Task: estimate the ωB97X-D3(BJ) result for the reactant-side complex (gas-phase ligand exchange, Ti(CH3)Cl3 + BH3 → TiHCl3 + BH2CH3) (singlet).
Answer: Cl-B MBO (additional reactant–reactant bond) 0.85 and sum of Hirshfeld atomic charges Σq over the fragment from reactant 1 0.10 e